Computed values

crystal	space group	system	method	result	experiment
rhombohedral Ba2CuO2Br	R-3m, rhombohedral	-	r2SCAN+rVV10	bulk modulus 48 GPa	-
tetragonal Ce2SbTe	P4/mmm, tetragonal	-	r2SCAN+rVV10	magnetic moment 0.6 μB/atom	-
hexagonal GaN	-	-	HSE06	computed least direct gap 3.16 eV; computed band gap with spin-orbit coupling 3.16 eV	band gap 3.44 eV (hexagonal, 298 K), band gap 3.42 eV (direct)
orthorhombic BaRhIn2	Cmcm, orthorhombic	(0 4 1) surface	r2SCAN+rVV10	work function 3.2 eV	-
rhombohedral Sr2CuO2Br	R-3m, rhombohedral	(10-17) surface	r2SCAN	surface energy 0.6 J/m2	-
CaCo2Si2	I4/mmm	(105) surface, no spin	r2SCAN+rVV10	surface energy 1.9 J/m2	-
cubic HfAu2Zn	Fm-3m, cubic	(1 1 1) surface	r2SCAN+rVV10	surface energy 1.6 J/m2	-
Ti3PbC	Pm-3m	no spin	r2SCAN+rVV10	formation energy -0.5 eV/atom	-